Simulation summary

crystal	space group	system	functional	remark	result	expt.
Nb1 O5 Ta1	P2<sub>1</sub>/m	+3.38% shear deformation between [100] and [010]	PBE	-	reciprocal of the direction-averaged inverse hole effective mass 2.244 m₀	-
Co2 Cu1 I6	-	2D sheet	r²SCAN	doubtful	total magnetic moment per atom 0.2 Bohr magnetons per atom	-
siderite (iron carbonate)	-	+0.8% (0001) biaxial strain	LDA	-	density of states N(E) averaged over approximately E<sub>F</sub> ± 0.2 eV 1.022 states/eV per atom; DOS spin polarization near E<sub>F</sub> -100 %; largest local magnetic moment (spin contribution) 3.561 μB	unstrained FeCO3 (calcite type, R-3c): ordered moment = 5 μB (for Fe, neutron diffraction)
Se4 Sn1 V1	-	2D sheet, uniaxially strained in-plane by +1%, normal to a shortest lattice vector	HSE06	doubtful	total magnetic moment per atom 0.2 Bohr magnetons per atom	-